{"compound": "Fr2PdCl5", "space_group": "P4/mmm", "method": "r2SCAN+rVV10", "average on-site IFC (Fr) [N/m]": 31, "average on-site IFC (Pd) [N/m]": 258, "average on-site IFC (Cl) [N/m]": 70}
{"compound": "FePS", "space_group": "#14", "method": "DFT (r2SCAN)", "average on-site IFC (Fe) [N/m]": 341, "average on-site IFC (P) [N/m]": 218, "average on-site IFC (S) [N/m]": 270}
{"compound": "KFeH4P4O14", "space_group": "#2", "method": "r2SCAN+U+rVV10", "average on-site IFC (K) [N/m]": 43, "average on-site IFC (Fe) [N/m]": 280, "average on-site IFC (H) [N/m]": 187, "average on-site IFC (P) [N/m]": 1034, "average on-site IFC (O) [N/m]": 404}
{"compound": "ferrobustamite (Ca5FeSi6O18)", "method": "r2SCAN+U", "average on-site IFC (Ca) [N/m]": 141, "average on-site IFC (Fe) [N/m]": 139, "average on-site IFC (Si) [N/m]": 751, "average on-site IFC (O) [N/m]": 316}
{"compound": "Ca5MgSe6", "space_group": "#12", "method": "r2SCAN+rVV10", "average on-site IFC (Ca) [N/m]": 85, "average on-site IFC (Mg) [N/m]": 42, "average on-site IFC (Se) [N/m]": 88}
{"compound": "GaCrO3", "space_group": "C2/c", "method": "r2SCAN+U", "average on-site IFC (Ga) [N/m]": 361, "average on-site IFC (Cr) [N/m]": 373, "average on-site IFC (O) [N/m]": 265}
{"compound": "In2CrF6", "space_group": "#2", "method": "r2SCAN+U", "average on-site IFC (In) [N/m]": 196, "average on-site IFC (Cr) [N/m]": 229, "average on-site IFC (F) [N/m]": 98}
{"compound": "zinc-blende manganese selenide", "method": "DFT (r2SCAN)", "average on-site IFC (Mn) [N/m]": 100, "average on-site IFC (Se) [N/m]": 116}
{"compound": "rhombohedral lithium iron(III) phosphate", "method": "r2SCAN+U", "average on-site IFC (Li) [N/m]": 67, "average on-site IFC (Fe) [N/m]": 259, "average on-site IFC (P) [N/m]": 1002, "average on-site IFC (O) [N/m]": 343}
{"compound": "Cs2PtH6", "space_group": "#225", "method": "DFT (r2SCAN)", "average on-site IFC (Cs) [N/m]": 26, "average on-site IFC (Pt) [N/m]": 541, "average on-site IFC (H) [N/m]": 95}
{"compound": "zirconium tungstate", "space_group": "#31", "method": "DFT (r2SCAN)", "average on-site IFC (Zr) [N/m]": 337, "average on-site IFC (W) [N/m]": 1035, "average on-site IFC (O) [N/m]": 281}
{"compound": "Hg2CdTe2S", "space_group": "#36", "method": "r2SCAN+rVV10", "average on-site IFC (Hg) [N/m]": 63, "average on-site IFC (Cd) [N/m]": 82, "average on-site IFC (Te) [N/m]": 105, "average on-site IFC (S) [N/m]": 112}
{"compound": "Zn2Cr2O7", "space_group": "C2/c", "method": "r2SCAN+U", "average on-site IFC (Zn) [N/m]": 144, "average on-site IFC (Cr) [N/m]": 678, "average on-site IFC (O) [N/m]": 215}
{"compound": "Na2ZnGe2Se6", "space_group": "#140", "method": "r2SCAN+rVV10", "average on-site IFC (Na) [N/m]": 22, "average on-site IFC (Zn) [N/m]": 94, "average on-site IFC (Ge) [N/m]": 223, "average on-site IFC (Se) [N/m]": 116}
{"compound": "PrB2O4Cl", "space_group": "#2", "method": "DFT (r2SCAN)", "average on-site IFC (Pr) [N/m]": 168, "average on-site IFC (B) [N/m]": 654, "average on-site IFC (O) [N/m]": 411, "average on-site IFC (Cl) [N/m]": 60}
{"compound": "ordered TiGe0.5Si0.5", "space_group": "#11", "method": "DFT (r2SCAN)", "average on-site IFC (Ti) [N/m]": 175, "average on-site IFC (Ge) [N/m]": 180, "average on-site IFC (Si) [N/m]": 207}